Simulation summary

Mg4Rh7As6 in Im-3m, Mn substituting for Mg, 1 in 8
functional: optB88-vdW
remark: doubtful: it includes the strain energy of another functional's geometry
substitutional energy: 1.5 eV

molybdenum dioxide (MoO$_2$) in #225
functional: HSE06
computed max. energy gap near E$_F$: 2.587 eV
computed energy gap between occupied and unoccupied states: 2.587 eV
maximum site-projected spin moment: 1.474 μB

Mg$_2$Sn$_5$ in #127, (101)-oriented surface, 7.7 Å film
functional: HSE06
work function Φ: 3.9 eV

Hf$_2$MoPd in #225, (110)-oriented surface, 4.6 Å film
functional: mTASK
remark: doubtful
DOS within ~0.2 eV of E$_F$: 0.566 states/eV per atom